When SnSiGe2S4Se4 [C2/m] is calculated with r2SCAN+D3(BJ), the V/N is 21.8 Å^3/atom. We ran PBEsol on RuPt [R-3m] (remark: without LO-TO splitting) and found that its maximum zone-center phonon frequency (no LO-TO splitting) is 272 cm⁻¹.